First-principles data

With HSE06 ΔSCF on r2SCAN+rVV10 geometries, we obtain for a surface O atom (bonded to H and 2 Al, and to W of the adsorbate; 0.1 Å above the adsorbate-free surface's top heavy atom) beside the adsorbed product of the step O-H* + O-WCl4* → (O)2WCl3* + HCl (earlier: WCl5 binds at O-H and loses Cl as HCl) on α-Al2O3 (0001) (hydroxylated, bridging OH: 15.3 nm⁻²) (coverage 0.73 × 10¹⁴ cm⁻²) (remark: its lab check passed, but had no case like this; the product may have lower forms) an O 1s binding energy (referenced to the vacuum level of the adsorbate-free surface, calibrated to one measured line) of 536.53 eV and an O 1s binding energy shift relative to the substrate peak of 2.38 eV.
With r2SCAN ΔSCF on r2SCAN+rVV10 geometries, we obtain for a surface O atom (bonded to 3 Hf, and to Ga of the adsorbate; 1.7 Å below the adsorbate-free surface's top heavy atom) beside the adsorbed product of the step O-H* + O-Ga(OH)2* → (O)2Ga(OH)* + H2O (earlier: GaMe3 binds at O-H and loses Me as CH4, then H2O replaces the grafted group's Me with OH, releasing CH4 (twice)) on hydroxylated monoclinic HfO2(-111) surface (2.3 terminal OH/nm², 2.3 bridging OH/nm²) (coverage 0.76 × 10¹⁴ cm⁻²) (remark: its lab check passed, but had no case like this; the product may have lower forms) an O 1s binding energy (referenced to the vacuum level of the adsorbate-free surface, calibrated to one measured line) of 535.17 eV, an O 1s binding energy shift relative to the substrate peak of -0.03 eV, an O 1s CLS in the initial-state approximation, relative to the substrate peak of -0.17 eV and an O 1s XPS shift due to final-state effects, measured from the substrate's own peak of 0.14 eV.
Calculations on a surface O atom (bonded to H and Si, and to Ru of the adsorbate; level with the adsorbate-free surface's top heavy atom) beside the adsorbed product of the step O-Ru(C5H5)* + O3 → O-Ru(C5H5O3)* (earlier: RuCp2 binds at O-H and loses Cp as CpH) on α-cristobalite SiO2 (101) with silanol number αOH = 4.9 nm⁻² (single silanols) (coverage 0.61 × 10¹⁴ cm⁻²) with HSE06 ΔSCF on r2SCAN+rVV10 geometries (remark: its lab check passed, but had no case like this; the product may have lower forms) yield an O 1s binding energy (referenced to the vacuum level of the adsorbate-free surface, calibrated to one measured line) of 539.15 eV and an O 1s binding energy shift relative to the substrate peak of 1.20 eV.